Simulation summary

Calculations on the coincidence interface of Rh(111) with bcc Ta(110) (matched at 6:5 surface cells, rotated by 19.5°, Ta strained by -0.4% and -2.4%) with r2SCAN (remark: not checked against measurements; an idealized interface) yield a cleavage energy within the Rh, with the interfacial Rh layer remaining attached of 3.47 J m-2.
With r2SCAN, we obtain for the coincidence interface of Rh(111) with Ti(0001) (matched at 16:13 surface cells, rotated by 13.9°, Ti strained by 1.6% and 1.6%) (remark: not checked against measurements; an idealized interface) a cleavage energy within the Rh, with the interfacial Rh layer remaining attached of 3.25 J m-2.
Calculations on the coincidence interface of Rh(111) with N-terminated wurtzite AlN(000-1) (matched at 4:3 surface cells, rotated by 30°, AlN strained by -0.1% and -0.1%) with RPBE (remark: not checked against measurements; an idealized interface) yield a cleavage energy within the Rh, with the interfacial Rh layer remaining attached of 3.40 J m-2.
With RPBE, we obtain for the coincidence interface of Rh(111) with Si-terminated 3C-SiC(111) (matched at 4:3 surface cells, rotated by 30°, SiC strained by 0.7% and 0.7%) (remark: not checked against measurements; an idealized interface) a cleavage energy within the Rh, with the interfacial Rh layer remaining attached of 3.06 J m-2.
With r²SCAN+rVV10, we obtain for the coincidence interface of Rh(111) with Al-terminated α-Al2O3(0001) (matched at 3:1 surface cells, rotated by 30°, Al2O3 strained by -2.2% and -2.2%) (remark: not checked against measurements; an idealized interface) a cleavage energy within the Rh, with the interfacial Rh layer remaining attached of 5.29 J m-2.